Simulation summary

compound  case  functional  remark  Zr 3d5/2 XPS peak position on a binding-energy scale zeroed at the adsorbate-free surface's vacuum level and calibrated with one measured line [eV]
clean monoclinic ZrO₂(1̄11) slab  surface Zr atom (bonded to 7 O, and to F of the adsorbate; 1.6 Å below the adsorbate-free surface's top heavy atom) beside reacted SiF4 (split into F3Si (on O and Zr) and F (on Zr)), 0.75 nm⁻² coverage  r2SCAN ΔSCF on r2SCAN+rVV10 geometries  its lab check passed, but had no case like this; its calibration, in a metal, may not carry over; other products may be lower; less sure for a transition metal in a compound  186.99